Computed values

Formula, Symmetry, Method, Bulk modulus [GPa]
Mg₅Pt₂, "Ibam, No. 72", r2SCAN meta-GGA, 81
Ni2IrTe6, C2/m, r²SCAN+rVV10, 55
Y₃ZnAl₂, "P4/mmm, No. 123", r2SCAN meta-GGA, 66
ordered HfAs₀.₅P₀.₅, "P6₃/mmc, No. 194", r2SCAN meta-GGA, 145
MnNiZnGa, "F-43m, No. 216", r2SCAN meta-GGA, 133
VNi₆Pt₂, "C2/m, No. 12", r2SCAN meta-GGA, 227
RuOF, "P4₂/m, No. 84", r2SCAN meta-GGA, 178
KNdTe₂, "R-3m, No. 166", r²SCAN+rVV10, 30
Sc₂Pd₉Cu, "P4/mmm, No. 123", r2SCAN meta-GGA, 164
Nb₂P, "Pmma, No. 51", r2SCAN meta-GGA, 211
MnCoIrGa, "F-43m, No. 216", r2SCAN meta-GGA, 188
CrSi (chromium monosilicide), "P4/nmm, No. 129", r2SCAN meta-GGA, 229